{"compound": "silanol-terminated SiO2 (α-cristobalite, (101) face) with 4.9 single ≡Si–OH sites per nm²", "system": "C atom (in a molecule with no bond to the surface; bonded to 2 C and Si) of intact adsorbed SiPh(OMe)3, surface coverage 0.61 nm⁻²", "method": "r²SCAN ΔSCF on r²SCAN+rVV10 geometries", "remark": "not checked against measurements", "core-level C 1s binding-energy shift (relative to C bonded to 2 C and Si in gaseous SiPh(OMe)3) [eV]": 0.78, "initial-state part of the C 1s shift (relative to C bonded to 2 C and Si in gaseous SiPh(OMe)3) [eV]": 1.29, "final-state (screening) part of the C 1s shift (relative to C bonded to 2 C and Si in gaseous SiPh(OMe)3) [eV]": -0.51}